Q: What does r2SCAN meta-GGA give for Ga2BN2P (Imm2)?
A: The reciprocal of the direction-averaged inverse hole effective mass is 0.350 m0, the VRH shear modulus G is 118.6 GPa, the E_Hill is 291.6 GPa, the Voigt-Reuss-Hill Poisson ratio ν_VRH is 0.230, the longitudinal sound velocity v_l (polycrystalline) is 8.228 km s⁻¹ and the S-wave velocity of the polycrystalline material is 4.875 km s⁻¹.

Task: estimate the DFT (PBEsol) result for MoZr5Hf2C4N4 (Fmm2) (close pair) (remark: doubtful: the reference from which the result counts may be unsound).
Answer: energy of the pair relative to the two isolated defects 0.534 eV